With PET-MAD corrected by r2SCAN, by classical dynamics, we obtain for K2Bi3F11 (space group Cm) (element: F, temperature: 800, vacancies: 0) a base-10 logarithm of the fluorine tracer diffusion coefficient (or its upper limit) in the pristine crystal at 800 K from molecular dynamics using a DFT-corrected interatomic potential of -5.17 cm²/s, a base-10 logarithm of the partial ionic conductivity of fluorine at 800 K with no defects introduced (value or upper bound) of 0.10 log₁₀ of S/cm and an Arrhenius barrier E_act for F diffusion in the ideal crystal, by MD with a DFT-corrected force field of 0.37 eV.